First-principles data

rhombohedral Sn3TiS7Se (#160) was studied in WC, where its calculated band gap equals 0.38 eV.